Computed values

MgCdPb2P4 (I-4)
functional: HSEsol+SOC
calculated minimum direct energy gap: 0.520 eV